DFT results

HSE06 run on bixbyite In2O3 [Ia-3], Ga on In's site next to Mo on In's site, charge +2, spin 1/2, on the In site with 6 O at a mean 2.19 Å and the In site with 6 O at a mean 2.19 Å, about C1 symmetry, nucleus: In with 6 O at 2.14 to 2.34 Å, 3.39 Å from the atom with the most spin finished: quadrupole coupling eQVzz/h of ¹¹⁵In = 188 MHz, field-gradient asymmetry η = 0.63, net spin on the atom (in its Voronoi cell) = 0.003 electrons, net s spin on the atom (in its PAW sphere) = 0.002 electrons, net p spin on the atom (in its PAW sphere) = 0.001 electrons